DFT results

adsorbed layer of O atoms on Al-terminated NiAl(100), lateral cell area: 1.0 nm²
functional: r2SCAN+rVV10//rev-vdW-DF2
remark: not checked against measurements
ΔEf per adsorbate at 1.0 nm^-2 vs. O2(g), mean: -4.33 eV